First-principles data

α-cristobalite SiO2(101) with 4.9 single silanols per nm², reaction Ge-O-H* + ZrCl4 → Ge-O-ZrCl3* + HCl (next cycle's ligand exchange; following O-H* + GeCl4 → O-GeCl3* + HCl and then O-GeCl3* + H2O → O-GeCl2(OH)* + HCl and then O-GeCl2(OH)* + H2O → O-GeCl(OH)2* + HCl and then O-GeCl(OH)2* + H2O → O-Ge(OH)3* + HCl; the grafted Ge is bonded to one O of the surface), 1.63 nm² cell | HSE06-D3(BJ)//r2SCAN+rVV10 with a ωB97M-V cluster correction (remark: not checked against measurements) | reactant adsorption energy (negative if bound) -1.77 eV | ΔE from infinitely separated reactants to infinitely separated products -0.49 eV | reaction energy from isolated reactants to adsorbed products (before desorption) -0.99 eV | energy required to desorb the gaseous product 0.50 eV